Calculated properties

Within LDA on r2SCAN+rVV10 geometries, a shorted capacitor of wurtzite Al0.67Sc0.33N (0001) between Mo(110) electrodes (8 cation planes thick, ordered alloy with zigzag chains of the rarer cation, bcc Mo strained to fit the film, single domain, with Si in place of all the outermost cations at its top interface, polarized toward the top interface) (remark: not checked against measurements) is found to have a change in conduction band offset at the top electrode relative to the stoichiometric interface of 0.55 eV.